Calculated properties

[PBE] ZrZn2In in P4/mmm: Debye temperature from elastic constants = 340.8 K